First-principles data

InGa₂N₃ (Cmc2₁), vacant N site (VN), site 4a at 0 0.19 0.59 by r2SCAN with HSE06 band edges => unpaired-spin count for q = +3 0.00, unpaired-spin count for q = +2 1, unpaired-spin count for q = +1 0.00
alpha-beryllium chloride (Ibam), S substituting for Cl (SCl) by r2SCAN+rVV10 with HSE06 band edges => unpaired-spin count for q = +1 0.00, unpaired-spin count for q = 0 1, unpaired-spin count for q = -1 0.00